reaction 1/2 Al(CH3)3(g) + NiCl2(g) → Ni(s) + 1/2 Al(CH3)Cl2(g) + CH3Cl(g) / ωB97M-V with measured sublimation enthalpies (remark: this method missed its lab check) / reaction enthalpy at 298 K -2.06 eV
aqueous oxidation of the Si-Si bond of SiH(NH2)2-SiH3 (a cluster model of silicon-rich nitride) by H2O2, 3 further explicit waters, etchant at 1 mol/L, multistep oxidation / ωB97M-V/C-PCM//B3LYP-D4 (remark: this method missed its lab check) / Gibbs free energy of the reactant complex relative to the separated reactants at 25 °C 27.1 kJ/mol / ΔG(separated reactants → intermediate adduct) at 25 °C -9.5 kJ/mol / relative Gibbs energy of TS2 at 25 °C (forming Si-O, breaking Si-Si and O-O, transferring H, separated reactants = 0) 25.2 kJ/mol / ΔGPC relative to isolated reactants (T = 25 °C) -558.7 kJ/mol
cubic ZrN (zirconium nitride) (Fm3̄m, #225), randomly distributed substitutional Ta on Zr sites, 2.9 per 100 lattice sites, or 6% of the Zr sites / PBEsol / atomic RMSD from ideal lattice sites 0.02 angstrom / ε₁,max over all cells, relative to the perfect crystal at equal volume, ±2 points 0.3 %
interstitial H in non-crystalline In-W oxide of metal ratio In:W = 5:1, mean over samples / HSE06 + transition-state theory with r2SCAN prefactors (remark: a learned potential made the glass; the activation energy is too high, to judge by measurements on In-Ga-Zn oxides) / log D (base 10, D in cm²/s) for the +1 charge state at 100 °C -18.9 / log D (base 10, D in cm²/s) for the +1 charge state at 200 °C -15.2 / log D (base 10, D in cm²/s) for the +1 charge state at 300 °C -12.7 / log D (base 10, D in cm²/s) for the +1 charge state at 400 °C -11.0
Cl transfer to the surface (WO₂Cl* → WO₂* + Cl*) on the Si-terminated (112) slab of tetragonal WSi₂ with a preadsorbed O layer of 12.9 atoms nm⁻², 1.24 nm² cell / harmonic transition-state theory on rev-vdW-DF2 (remark: this method missed its lab check on clean surfaces' barriers; the surface itself rearranges; the layer rearranges into a higher form than its reference, and a lower one may exist; the saddle has no imaginary mode on a rigid slab; may include a further rebuilding of the surface) / log10 of the forward rate coefficient in s⁻¹ at 200 °C 8.5 / log10 of the forward rate coefficient in s⁻¹ at 300 °C 9.2 / log10 of the forward rate coefficient in s⁻¹ at 400 °C 9.6 / lg(k_rev/s⁻¹) at 300 °C, site-normalised, unit coverages 10.8
amorphous phase of In-Ga-Zn-O with 3:2:1 cation stoichiometry, O atom (bonded to 2 In and 2 Ga; 3.59 Å from the defect) at an O vacancy (charge 0; the missing O was bonded to 1 In and 2 Ga; nearest metals In at 1.7 Å, Ga at 1.8 Å, Ga at 2.6 Å, Ga at 3.1 Å and In at 3.8 Å) / HSE06 on r2SCAN geometries (remark: such values missed their lab check; a learned potential made the glass) / electric quadrupole coupling constant C_Q of the O-17 nucleus 2.41 MHz
zinc blende GeSi, Au_Si, an ordered alloy, net spin 1 μB at charge 0 and 0 μB at charge -1 / HSE06 + one-dimensional multiphonon theory (remark: the spin is unsure; from an extrapolated curve; other routes probably dominate; such values missed their lab check badly, and real capture can be far faster) / σp (direct multiphonon, 300 K, q = -1) 1.4e-18 cm² / σp (direct multiphonon, 150 K, q = -1) 2.8e-21 cm² / σp (direct multiphonon, 450 K, q = -1) 3.3e-17 cm² / nonradiative hole capture coefficient at room temperature, direct multiphonon emission, for a centre initially in charge state -1 2.3e-11 cm³/s / activation energy of the hole capture cross section near 300 K for charge state -1 0.22 eV
polar Pca2₁ HfO₂ with cation-site Gd and anion-site F fractions of 12.5% and 6.25% respectively, stress-free, one quasi-random Hf28Gd4O60F4 cell / LDA (remark: not checked against measurements; 4f levels left out) / theoretical VBM–CBM gap (counting any defect levels) 4.3 eV
dissociation of adsorbed SiCl₂N(CH₃)₂ into adsorbed N(CH₃)₂ and SiCl₂ on Ni/Si-terminated NiSi(010) (lattice parameters b < a < c) / rev-vdW-DF2 (remark: not checked against measurements) / reaction energy at infinite separation of the adsorbed species -0.32 eV
reaction MoH2Cp2* → MoH2(Cp)* + (Cp)* on Mo(321) / harmonic transition-state theory on r2SCAN+rVV10//rev-vdW-DF2 (remark: the same calculation in rev-vdW-DF2 missed its lab check on barriers; an adsorbate's ring lies on the surface, and has nearly left its metal; the saddle has no imaginary mode on a rigid slab; it probably has a faster way to split) / log10 of the forward rate coefficient in s⁻¹ at 200 °C 12.5 / log10 of the forward rate coefficient in s⁻¹ at 300 °C 12.6 / log10 of the forward rate coefficient in s⁻¹ at 400 °C 12.6
amorphous indium gallium oxide with an atomic In:Ga ratio of 1:1, 11 non-hydroxyl O atoms (those within 4 Å of the defect) at interstitial H (charge -1; as a hydroxyl; nearest metals In at 2.4 Å, Ga at 2.4 Å, Ga at 2.5 Å, Ga at 2.8 Å and Ga at 3.1 Å) / r2SCAN (remark: not checked against measurements; a learned potential made the glass; it may ionize in a larger cell; metals trap two of the electrons, and in HSE06 such forms are almost never as stable as charge +1; without the cell's charged background, about 0.2 eV higher per unit of positive charge) / mean initial-state O 1s core-level shift (CLS) in binding energy vs. the same atoms without the defect -0.13 eV
a 4-atom Mn cluster on bare NiAl(110), unreacted with the surface / r2SCAN+rVV10 (remark: this method missed its lab check) / relative energy of the upright or heaped isomer with respect to the flat-lying isomer 1.03 eV
cubic NiSi₂ (nickel disilicide) (Fm3̄m, #225), La_Si / RPBE on r2SCAN geometries (remark: not checked against measurements) / solution energy of La relative to bulk La and bulk Si 2.53 eV
low-density a-InGaZnO₄ model with ρ = 5.24 g·cm⁻³, H atom (neighbours In at 1.78 Å (which has 4 O), Zn at 1.88 Å (4 O); nearest O at 2.44 and 2.65 Å) at an O vacancy holding one H (charge 0; as H on metal; the missing O was bonded to 2 In and 2 Zn; nearest metals In at 2.0 Å, Zn at 2.2 Å, Zn at 2.2 Å, In at 2.2 Å and Ga at 2.7 Å) / HSE06 on r2SCAN geometries (remark: not checked against measurements; a learned potential made the glass; it may ionize in a larger cell; this form is never the stable one in HSE06) / ¹H isotropic hyperfine coupling constant 18.9 MHz / smallest-magnitude eigenvalue of the ¹H hyperfine matrix 15.5 MHz / ¹H A-tensor principal value (middle by absolute value) 16.3 MHz / largest-magnitude eigenvalue of the ¹H hyperfine matrix 25.1 MHz
amorphous gallium zinc oxide with an atomic Ga:Zn ratio of 2:1, O atom (bonded to 2 Ga and 2 Zn at 1.86 to 2.07 Å), defect-free, quenched sample 3 / r2SCAN (remark: such values missed their lab check; a learned potential made the glass) / electric quadrupole coupling constant C_Q of the O-17 nucleus -2.52 MHz / η (EFG) 0.77
α-cristobalite SiO₂(101) slab bearing 4.9 single silanols (≡Si-OH) per square nanometer of surface, band of the symmetric Hf-O stretch of O bonded to two Hf (mixed with the symmetric Hf-O stretch of OH bonded to two Hf; one mode per cell) at the reacting site after the step Hf-O-H* + HfCl4 → Hf-O-HfCl3* + HCl (earlier: HfCl4 binds at O-H and loses Cl as HCl, then H2O replaces the grafted group's Cl with OH, releasing HCl (three times)), 1.6 nm² cell / rev-vdW-DF2 (remark: not checked against measurements; the product may have lower forms; less sure, as it couples to atoms that were held) / IIR per cell (E ⊥ surface) 15 km/mol
thermally activated (plasma-free) ALD of CoSi on CoSi(100) exposing both Co and Si, half-cycles in the order Co₂(CO)₈, Si₂H₆, doses: 10 Pa for 2 s then 100 Pa for 10 s, with 5 s purges / a mean-field microkinetic model on RPBE//rev-vdW-DF2 (worse than guessing on published processes) (remark: this model missed its lab check; growth from the precursor alone may be false; the model has no sink for the precursor's carbon, so any that stays limits growth; unlimited, CVD-like growth from an endless supply of gas, off the film's composition) / net growth per cycle of cobalt at a deposition temperature of 100 °C 42 atoms/nm² / net growth per cycle of silicon at a deposition temperature of 100 °C 83 atoms/nm² / net growth per cycle of cobalt at a deposition temperature of 200 °C 30000 atoms/nm² / net growth per cycle of silicon at a deposition temperature of 200 °C 59000 atoms/nm²
additional molybdenum atom in the amorphous ZrO₂ matrix, charge +4, Fermi level at mid-gap, mean over cells' lowest sites / r2SCAN (remark: not checked against measurements; a learned potential made the glass) / E_sol vs. bulk Mo -0.66 eV / dissolution energy with respect to a free Mo atom -6.27 eV
the first transition state in the aqueous cleavage of the Y-O bond of Y(OH)2(H2O)-OY(OH)2(H2O) (a cluster model of Y2O3) by H3PO4, 3 further explicit waters, etchant at 1 mol/L, a path on which the metal first binds the new group; at this point: Y-O forms / ωB97M-V/SMD//B3LYP-D4 / bond order (Wiberg) of the Y–O linkage to the departing fragment 0.49 / IAO atomic charge at the Y centre 1.50 e / IAO-derived partial atomic charge on the O being displaced -0.82 e / WBI of the forming Y–O bond 0.07
Si (silicon), Rh_Si, charge -1, no free-carrier scattering, 1e20 defects/cm³ / r2SCAN + T-matrix and Boltzmann transport (remark: this method missed its lab check on dopants that give free carriers; rough, as its electronic state depends on the k-points; its structure depends on the supercell's size) / mean phonon scattering rate at 1 THz due solely to defect-induced IFC changes 2.6 ns⁻¹ / mean phonon scattering rate at 1.5 THz due solely to defect-induced IFC changes 27 ns⁻¹ / mean phonon scattering rate at 2 THz due solely to defect-induced IFC changes 330 ns⁻¹ / mean phonon scattering rate at 3 THz due solely to defect-induced IFC changes 120 ns⁻¹ / mean phonon scattering rate at 4 THz due solely to defect-induced IFC changes 100 ns⁻¹ / mean phonon scattering rate at 6 THz due solely to defect-induced IFC changes 87 ns⁻¹
bare anatase TiO₂(101), reaction AlCl3 → AlCl2* + Cl* (dissociative adsorption), 1.16 nm² cell / r2SCAN+rVV10 / new Al-O bond length in the product 1.80 angstrom / new Cl-Ti bond length in the product 2.23 angstrom
one Sn adatom at the A step of Re(0001), the step with a square microfacet / transition-state theory on r2SCAN+rVV10 (remark: this method missed its lab check on barriers) / rate constant k(25 °C) per path for descent of the step by hopping 5.1e+08 s⁻¹ / rate constant k(100 °C) per path for descent of the step by hopping 2.6e+09 s⁻¹ / rate constant k(250 °C) per path for descent of the step by hopping 1.6e+10 s⁻¹ / rate constant k(400 °C) per path for descent of the step by hopping 4.4e+10 s⁻¹
gaseous HfEt, name: ethylhafnium / G0W0@ωB97X-D3(BJ)//ωB97X-D3(BJ) (remark: not checked against measurements) / vertical ionization energy from occupied level 7 (counted from the HOMO, degenerate levels as one) 14.6 eV / vertical ionization energy from occupied level 8 (counted from the HOMO, degenerate levels as one) 15.2 eV / vertical ionization energy from occupied level 9 (counted from the HOMO, degenerate levels as one) 19.8 eV / vertical ionization energy from occupied level 10 (counted from the HOMO, degenerate levels as one) 23.7 eV
thermally activated ALD of RuAl on aluminum-terminated RuAl(100) with RuCl₄ in the first half-cycle and Al(CH₃CH(CH₂)CH₃)3 in the second, doses: 10 Pa for 2 s then 100 Pa for 10 s, with 5 s purges / a mean-field microkinetic model on r2SCAN+rVV10//rev-vdW-DF2 (worse than guessing on published processes) (remark: this model missed its lab check; growth from the precursor alone may be false; the precursor may be bound too weakly, as this method favours another spin; the cycles deposit an excess of the co-reactant's metal, off the film's composition; the amount may depend on the film's assumed reach; the co-reactant alone keeps depositing its own metal) / net growth per cycle of aluminum at a deposition temperature of 300 °C 180000 atoms/nm² / net growth per cycle of ruthenium at a deposition temperature of 300 °C 6.3 atoms/nm²
Si vacancy near the interface of SiO₂ on the polar faces of 4H-SiC (model 3), 3.2 Å into the 4H-SiC from interface 1, the Si face, (0001), of 4H-SiC against SiO2, at a site bonded to 4 C / HSE06 (remark: one site in one model; this method missed its lab check) / effective correlation energy U (negative for negative-U behavior), charge state -2 0.83 eV / effective correlation energy U (negative for negative-U behavior), charge state -3 0.51 eV
H₃O⁺-assisted hydrolytic cleavage of the Ge–O linkage of Ge(OH)₃-OSiH₃ (a molecular model of SiGe oxide) in water, no further explicit waters, etchant at 1 mol/L, associative path / ωB97M-V/SMD//B3LYP-D4 (remark: this method missed its lab check; with so few waters the separated reactants lie too high, so the etchant seems too reactive) / Gibbs free energy of the reactant complex relative to the separated reactants at 25 °C -1.0 kJ/mol / ΔG‡(TS1) vs. separated reactants (Ge–O formation + H transfer, 25 °C) 51.0 kJ/mol / ΔG(separated reactants → intermediate adduct) at 25 °C 11.7 kJ/mol / ΔGPC relative to isolated reactants (T = 25 °C) 19.2 kJ/mol
amorphous indium gallium oxide with an atomic In:Ga ratio of 1:2, Ga atom (bonded to 4 O at 1.82 to 1.91 Å) (the higher in coupling of 2 such), defect-free, quenched sample 3 / r2SCAN (remark: such values missed their lab check; a learned potential made the glass; the sign means little, as η is near 1) / gallium-71 quadrupolar coupling C_Q 17.5 MHz / η (EFG) 0.93
amorphous phase of In-Ga-Zn-O with 2:1:3 cation stoichiometry, O atom (bonded to 2 In and 1 Zn at 2.06 to 2.17 Å), defect-free, quenched sample 7 / HSE06 on r2SCAN geometries (remark: such values missed their lab check; a learned potential made the glass) / electric quadrupole coupling constant C_Q of the O-17 nucleus -2.32 MHz
interface model of monoclinic HfO₂(001) on a-SiO₂, added N atom (bonded to 1 Si at 1.67 Å and 2 Hf at 2.10 Å; 0.3 Å into the monoclinic HfO2 from the interface) at an O vacancy with added N (charge -1; 0.3 Å into the monoclinic HfO2 from the interface) in a stack / PBEsol ΔSCF on HSE06 geometries (remark: atoms' shifts narrowly missed their lab check; one small model of the interface) / core-level N 1s binding energy (from the valence band maximum of monoclinic HfO2, calibrated to one measured line) 393.80 eV
gas-phase dissociation InH(NMe2)2 → InH(NMe2) + NMe2 / CCSD(T)//ωB97X-D3(BJ) (remark: not checked against measurements) / bond dissociation energy (BDE) at 0 K 2.59 eV
pristine tantalum (110) substrate, surface Ta atom (bonded to 10 Ta, and to Mo and Cl of the adsorbate; level with the adsorbate-free surface's top heavy atom) beside reacted MoCl5 (split into Mo (on Ta) and 5 × Cl (on Ta)), coverage 0.81 per nm² / r2SCAN+rVV10 (remark: other products may be lower) / min. Ta-Ta bond distance 2.81 angstrom / largest bond length d(Ta–Ta) 3.45 angstrom / Ta–Mo bond length to the adsorbate 2.49 angstrom / Ta–Cl bond length to the adsorbate 2.54 angstrom
orthorhombic TiSi (titanium monosilicide) (Pnma, #62), nickel impurity atoms dissolved, rich limits set by the pure elements or spontaneous vacancies, ignoring other compounds / RPBE on r2SCAN geometries (remark: not checked against measurements) / Q_int (equilibrium, Ti-rich, from the most stable site) 4.07 eV / Q_int (equilibrium, Si-rich, from the most stable site) 2.66 eV